According to r²SCAN+rVV10, one NH3 molecule in vitreous GeO2 (at one cell's bottleneck, in a ring of 7 Ge and 7 O atoms, centred 1.79 Å from the nearest atom of the undisturbed glass, closest contact H to O 1.69 Å, at the transition state) (remark: a learned potential made the glass; a lower path may be missing) has a harmonic wavenumber of the guest with the glass held still (highest mode) of 3490 cm-1, a harmonic wavenumber of the guest with the glass held still (2nd highest mode) of 3400 cm-1, a harmonic wavenumber of the guest with the glass held still (3rd highest mode) of 3290 cm-1, a harmonic wavenumber of the guest with the glass held still (4th highest mode) of 1630 cm-1, a harmonic wavenumber of the guest with the glass held still (5th highest mode) of 1500 cm-1 and a harmonic wavenumber of the guest with the glass held still (6th highest mode) of 1370 cm-1.
At the r²SCAN level, an O atom (bonded to 3 Ga; 3.58 Å from the defect) at interstitial H (charge +1; as a hydroxyl; nearest metals Ga at 2.5 Å, Ga at 2.6 Å, Ga at 3.1 Å, Ga at 3.4 Å and Ga at 3.5 Å) in amorphous gallium-zinc oxide (5:1 Ga:Zn) (remark: not checked against measurements; a learned potential made the glass; without the cell's charged background, about 0.2 eV higher per unit of positive charge; with the core hole its sign may differ) shows an initial-state O 1s binding-energy shift (relative to its element's mean in the defect-free film) of -0.33 eV and an initial-state O 1s binding-energy shift (relative to the same atom without the defect) of 0.21 eV.
According to r²SCAN on r²SCAN+rVV10 geometries, a Co atom (bonded to 4 C and Co) of intact adsorbed Co2(CO)8 on bare CoSi2(111), ending in a Si-Co-Si trilayer (coverage 0.91 per nm²) (remark: at best metastable, as a reacted form is lower; a charge-transfer final state, so the main line may lie higher) has a Bader charge of Co (with the core hole, counting its charge) of 0.41 e and an adsorbate's gain of Bader electrons with the core hole (which overstates the charge transfer) of 0.91.
According to r²SCAN, GaP (F-43m) with S replacing 3.12% of the P atoms (7.7×10²⁰ cm⁻³) (periodic array of neutral dopants, at the undoped r2SCAN lattice, no spin-orbit coupling) (remark: the same calculation in HSE06 missed its lab check; the sampled k-points may miss some valleys) has an optical effective mass (undoped host with as many electrons in jellium) of 0.419 m_e and a unscreened plasma energy (undoped host with as many electrons in jellium) of 1.59 eV.
At the transition-state theory on rev-vdW-DF2//r²SCAN+rVV10 level, the etch step (*Ge)GeH2F + HF(g) → *GeH + GeH2F2(g) (HF breaking the last Ge-Ge back bond) on Ge(111), with one H on each top Ge atom (1.25 nm² cell) (remark: r2SCAN+rVV10 missed its lab check on barriers) shows a log10 of the rate of crossing the barrier in s⁻¹ (from the gas at 1 Torr, per free site, 25 °C) of -17.4, a log10 of the rate of crossing the barrier in s⁻¹ (from the gas at 1 Torr, per free site, 250 °C) of -8.8, a log10 of the rate of crossing the barrier in s⁻¹ (from the gas at 1 Torr, per free site, 600 °C) of -4.1, a log10 of the rate constant of crossing the barrier in s⁻¹ (from the adsorbed state, 25 °C) of -13.7, a log10 of the rate constant of crossing the barrier in s⁻¹ (from the adsorbed state, 250 °C) of -2.7 and a log10 of the rate constant of crossing the barrier in s⁻¹ (from the adsorbed state, 600 °C) of 3.2.
According to PBEsol, the band of the Si-O stretch of OH bonded to Si (mixed with the motion of the slab's own bonds; 3 modes per cell) at the reacting site after the step O-H* + SiMe3(NMe2) → O-SiMe3* + HNMe2 on α-cristobalite SiO2(101) with 4.9 single silanols per nm² (1.6 nm² cell) (remark: not checked against measurements; the product may have lower forms) has an infrared intensity (per cell, field normal to the surface) of 37 km/mol.
At the r²SCAN molecular dynamics level, the recoil ejection of Cl from the surface of rearranged form of amorphous Si3N4 with NH2 and NH, then modified (added HCl: 3.4 per nm²) (kick along the outward normal to the Cl atom, which has no covalent bonds to the surface and lies 1.36 Å below the highest atom, 1.16 nm² cell at 0 K) (remark: not checked against measurements; a learned potential made the glass) shows an outward kinetic energy left to the Cl once it has escaped (estimated after a recoil of 5.67 eV) of 0.23 eV and an outward kinetic energy left to the Cl once it has escaped (estimated after a recoil of 7.731 eV) of 2.30 eV.
At the optB86b-vdW on r²SCAN geometries level, Zr on W's site in W2C (space group P-31m) (remark: not checked against measurements) shows a solution energy (against bulk Zr and bulk W) of -1.28 eV.